Compound & Symmetry & Method & Result \\
\hline
orthorhombic PbGdAuTe$_{3}$ & Cmcm & r²SCAN+rVV10 & Au-site V$_{zz}$ 5.85 ×10²¹ V/m²; η$_{Q}$(Au) 0.75; absolute value of eQV_zz/h at the gold nucleus 77.4 MHz; highest-frequency Au NQR line 42.1 MHz \\
tetragonal Sc$_{2}$PtZn & P4/mmm & r2SCAN & Pt-site V$_{zz}$ -11.3 ×10²¹ V/m²; η$_{Q}$(Pt) 0.00 \\
Ba8RhPdAu2 & P2/m & r2SCAN & Au-site V$_{zz}$ 7.37 ×10²¹ V/m²; η$_{Q}$(Au) 0.44; absolute value of eQV_zz/h at the gold nucleus 97.4 MHz; highest-frequency Au NQR line 50.3 MHz \\
tetragonal Ca$_{2}$LaSn & P4/mmm & r2SCAN & Ca-site V$_{zz}$ 0.68 ×10²¹ V/m²; η$_{Q}$(Ca) 0.36; absolute value of eQV_zz/h at the calcium nucleus 0.674 MHz; highest-frequency Ca NQR line 0.143 MHz; La-site V$_{zz}$ 8.17 ×10²¹ V/m²; η$_{Q}$(La) 0.00 \\
orthorhombic ZrPtAu & Cmcm & r2SCAN & Au-site V$_{zz}$ -13.4 ×10²¹ V/m²; η$_{Q}$(Au) 0.11; absolute value of eQV_zz/h at the gold nucleus 178 MHz; highest-frequency Au NQR line 89.0 MHz \\
monoclinic Sr$_{6}$Au$_{2}$NS & P2$_{1}$/c & r²SCAN+rVV10 & Au-site V$_{zz}$ -14.3 ×10²¹ V/m²; η$_{Q}$(Au) 0.76; absolute value of eQV_zz/h at the gold nucleus 190 MHz; highest-frequency Au NQR line 104 MHz \\
triclinic Rb$_{2}$KHgF$_{6}$ & P-1 & r2SCAN & Hg-site V$_{zz}$ -17.1 ×10²¹ V/m²; η$_{Q}$(Hg) 0.14; absolute value of eQV_zz/h at the mercury nucleus 160 MHz; highest-frequency Hg NQR line 80.5 MHz \\
Na2PtIr2Se6 & C2/m & r2SCAN & Ir-site V$_{zz}$ 10.3 ×10²¹ V/m²; η$_{Q}$(Ir) 0.24 \\
tetragonal Pd$_{2}$PtSb & P4/mmm & r2SCAN & Pt-site V$_{zz}$ -20.4 ×10²¹ V/m²; η$_{Q}$(Pt) 0.00 \\
monoclinic La$_{3}$Au$_{2}$N & C2/c & r2SCAN & Au-site V$_{zz}$ 29.5 ×10²¹ V/m²; η$_{Q}$(Au) 0.14; absolute value of eQV_zz/h at the gold nucleus 391 MHz; highest-frequency Au NQR line 196 MHz \\
Ba2Pt3Zn6 & P-62m & r2SCAN & Pt-site V$_{zz}$ -20.2 ×10²¹ V/m²; η$_{Q}$(Pt) 0.26 \\
TiFeCo2Ir2Ga2 & P-4m2 & r2SCAN & Fe-site V$_{zz}$ 0.12 ×10²¹ V/m²; η$_{Q}$(Co) 0.25 \\
monoclinic Ba$_{3}$La$_{2}$PuTe$_{6}$ & C2/m & r²SCAN+rVV10 & La-site V$_{zz}$ 0.75 ×10²¹ V/m²; η$_{Q}$(La) 0.71; absolute value of eQV_zz/h at the lanthanum nucleus 3.75 MHz; highest-frequency La NQR line 0.761 MHz \\
monoclinic Ba$_{2}$PtSb$_{2}$ & C2/m & r²SCAN+rVV10 & Pt-site V$_{zz}$ 24.8 ×10²¹ V/m²; η$_{Q}$(Pt) 0.67 \\
tetragonal MgRhOsO$_{6}$ & P4$_{2}$nm & r2SCAN & Os-site V$_{zz}$ -18.9 ×10²¹ V/m²; η$_{Q}$(Os) 0.66; absolute value of eQV_zz/h at the osmium nucleus 394 MHz; highest-frequency Os NQR line 211 MHz \\
monoclinic K$_{2}$Rh$_{2}$NpS$_{6}$ & C2/m & r2SCAN & K-site V$_{zz}$ -3.21 ×10²¹ V/m²; η$_{Q}$(K) 0.18; Rh-site V$_{zz}$ -1.30 ×10²¹ V/m²; η$_{Q}$(Rh) 0.22 \\